First-principles data

We ran DFT-PBE on a sheet of Bi2Te2S (+3.6% uniaxial strain along a shortest lattice vector) and found that its lowest q = 0 optical phonon frequency ν_opt (minus sign if imaginary) is 31.03 cm⁻¹.